| formula | symmetry | case | functional | result |
|---|---|---|---|---|
| Ti2CrOs3 | P-3m1, No. 164 | H_i | DFT (r2SCAN) | binding energy Eb of one inserted H atom -0.58 eV; volume occupied by a single inserted H atom 3.6 Å3; change in total cell magnetisation on addition of one hydrogen atom 0.04 Bohr magnetons |
| RbHfZr2TaN5 | P3m1, No. 156 | - | DFT (r2SCAN) | heat of formation -1.50 eV atom⁻¹ |
| CaCu3O4 | Pm-3n | - | r²SCAN+U | volume 10.7 Å³/atom |
| Cs2Cd3S4 | Pnma | (100) surface | r²SCAN+rVV10 | surface energy 0.37 J/m2 |
| cinnabar-type HgSe | P3121 | - | DFT (r2SCAN) | net spin moment 0.00 μB per atom |
| CdGa4 | I4/m, No. 87 | - | r²SCAN+rVV10 | density 7.04 g cm⁻³; formation energy ΔEcp relative to the most competing phases 134 meV atom⁻¹; cohesive energy of the solid 2.56 eV atom⁻¹; total DOS at the Fermi energy 0.32 per eV per atom |
| Ti2Ru2PtTe | I4/mmm, No. 139 | - | DFT (r2SCAN) | modulus of rigidity (G) 25 GPa; E 64 GPa |
| BaRhPdInSn(201) slab | P4/nmm, No. 129 | - | DFT (r2SCAN) | electron work function 3.24 eV |